## Y3ScS6 (space group Pnnm)
DFT-r2SCAN results
E$_f$: -2.3 eV atom⁻¹

## trigonal BaMg$_2$P$_2$ (barium magnesium phosphide) (space group P$\bar{3}$m1, no. 164)
r2SCAN+rVV10 results
E$_f$: -1.1 eV atom⁻¹

## cubic SrPrIr$_4$ intermetallic (space group F$\bar{4}$3m, no. 216)
DFT-r2SCAN results
E$_f$: -0.5 eV atom⁻¹

## orthorhombic In$_3$AsP$_2$ (space group Imm2, no. 44)
r2SCAN+rVV10 results
E$_f$: -0.4 eV atom⁻¹

## AgRuO4 (space group I41/a)
DFT-r2SCAN results
E$_f$: -0.7 eV atom⁻¹

## pyrite-type ZnSe$_2$
r2SCAN+rVV10 results
E$_f$: -0.4 eV atom⁻¹

## orthorhombic RbCuHfTe$_3$ (rubidium copper hafnium telluride) (space group Cmcm, no. 63)
DFT-HSE06 results
E$_f$: -0.9 eV atom⁻¹

## monoclinic Na$_2$Sr$_3$I$_8$ (sodium strontium iodide) (space group C2/m, no. 12)
DFT-r2SCAN results
E$_f$: -1.8 eV atom⁻¹

## HgInAsSe (space group R3m)
r2SCAN+rVV10 results
E$_f$: -0.3 eV atom⁻¹

## Cu2HgSiS4 (space group I-42m)
DFT-HSE06 results
E$_f$: -0.5 eV atom⁻¹

## rhombohedral As$_8$Te$_3$ (space group R$\bar{3}$m, no. 166)
DFT-r2SCAN results
E$_f$: 0.1 eV atom⁻¹

## tetragonal RbCaSb (rubidium calcium antimonide) (space group P4/nmm, no. 129)
DFT-r2SCAN results
E$_f$: -1.0 eV atom⁻¹

## orthorhombic BaAu$_3$Bi$_3$ intermetallic (space group Pmmn, no. 59)
DFT-PBEsol results
E$_f$: -0.4 eV atom⁻¹

## tetragonal Sr$_2$Pt$_3$ZnSi$_4$ (strontium platinum zinc silicide) (space group P$\bar{4}$m2, no. 115)
r2SCAN+rVV10 results
E$_f$: -0.8 eV atom⁻¹

## half-Heusler TaRhSn
r2SCAN+rVV10 results
E$_f$: -0.5 eV atom⁻¹

## intermetallic TbFe₆Ga₆ (space group Immm, no. 71)
DFT-r2SCAN results
E$_f$: -0.3 eV atom⁻¹